Calculated properties

According to a photovoltaic cell's simulation (drift-diffusion, with HSE06's gap and AMSET on r2SCAN's bands), half-Heusler ZrPdSn has a ηPV (638 nm laser illumination) of 5.85 %, a FF (laser, λ = 638 nm) of 55 %, an Isc per watt of incident laser power at 638 nm of 515 mA/W and an open-circuit voltage under 638 nm laser illumination of 0.21 V.
According to a photovoltaic cell's simulation (drift-diffusion, with HSE06's gap and AMSET on r2SCAN's bands), stannite-type Cu2CdSiTe4 has a ηPV (638 nm laser illumination) of 32.5 %, a FF (laser, λ = 638 nm) of 81 %, an Isc per watt of incident laser power at 638 nm of 499 mA/W and an open-circuit voltage under 638 nm laser illumination of 0.81 V.
According to a photovoltaic cell's simulation (drift-diffusion, with HSE06's gap and AMSET on r2SCAN's bands), InAsTe [Pnma] has a ηPV (638 nm laser illumination) of 9.5 %, a FF (laser, λ = 638 nm) of 64 %, an Isc per watt of incident laser power at 638 nm of 496 mA/W and an open-circuit voltage under 638 nm laser illumination of 0.30 V.
At the a photovoltaic cell's simulation (drift-diffusion, with HSE06's gap and AMSET on r2SCAN's bands) level, LaAs2 [P21/c] shows a ηPV (638 nm laser illumination) of 0.821 %, a FF (laser, λ = 638 nm) of 33 %, an Isc per watt of incident laser power at 638 nm of 509 mA/W and an open-circuit voltage under 638 nm laser illumination of 0.05 V.
At the a photovoltaic cell's simulation (drift-diffusion, with HSE06's gap and AMSET on r2SCAN's bands) level, Mg2Cd2Te3Se [C2] shows a ηPV (638 nm laser illumination) of 0.00 %.
At the a photovoltaic cell's simulation (drift-diffusion, with HSE06's gap and AMSET on r2SCAN's bands) level, LaGaTe2 [R-3m] (light: 638, lifetime: 1, gap: HSE06, bands: semilocal) shows a ηPV (638 nm laser illumination) of 5.57 %, an open-circuit voltage under 638 nm laser illumination of 0.23 V, an Isc per watt of incident laser power at 638 nm of 429 mA/W and a FF (laser, λ = 638 nm) of 56 %.
According to a photovoltaic cell's simulation (drift-diffusion, with HSE06's gap and AMSET on r2SCAN's bands), B [Pnnm] has a ηPV (638 nm laser illumination) of 0.00 %.
According to a photovoltaic cell's simulation (drift-diffusion, with HSE06's gap and AMSET on r2SCAN's bands), B6As [R-3m] has a ηPV (638 nm laser illumination) of 0.00 %.